First-principles data

At the r2SCAN+D3(BJ)-ATM level, orthorhombic Cs4Au2PAs (Amm2, #38) (remark: doubtful: it includes the strain energy of another functional's geometry) shows a formation energy per atom of -0.61 eV per atom.
At the BEEF-vdW level, tetragonal Ag2HgGeTe4 (I-42m, #121) shows a calculated band gap of 0.00 eV.
At the DFT (PBEsol) level, tetragonal Ge2C (I-4m2, #119) (remark: without LO-TO splitting) shows a highest optical phonon frequency at Γ of 633 cm⁻¹.
According to DFT (PBEsol), tetragonal NaLaSnO4 (P4/nmm, #129) has an effective mass of electrons of 0.40 m_0.
According to SevenNet-0+D3(BJ) (machine-learned potential), BaMgPO4F (C2/c) has a formation energy per atom of -3.02 eV per atom.
At the SevenNet-0 (machine-learned potential) level, orthorhombic Rb2PdF3Br (Amm2, #38) (remark: without LO-TO splitting) shows a highest optical phonon frequency at Γ of 506 cm⁻¹.
According to RPA@r2SCAN, ScAl2BN4 (Pm) (remark: doubtful: the cell and its end members may not have kept one structure) has a ScAl3N4–ScB3N4 mixing energy (Pm endmembers as reference) of 168.1 meV/atom.
According to DFT-LDA, tetragonal AgInCl4 (I-4, #82) has an effective mass of electrons of 0.40 m_0.
At the SevenNet-l3i5 (machine-learned potential) level, LiAgCdSiSe3Te (P1) shows an atomic volume of 27.1 A^3/atom.
At the WC level, MgTa2Sn (P4/mmm) shows a density of electronic states g(E) within roughly 0.2 eV on either side of the Fermi level of 0.414 states/eV per atom and a mean Fermi speed of 4.597 10⁵ m/s.
According to DFT (PBEsol), BaSrAg2S2Se (Cm) (at 3 GPa) (remark: doubtful) has a static dielectric constant κ of 13.0.
According to PET-OMat-S (machine-learned potential), hexagonal ScZr3 (P-6m2, #187) has a wavenumber of the lowest-lying optical phonon at the Brillouin zone centre (negative if imaginary) of 63.45 cm⁻¹.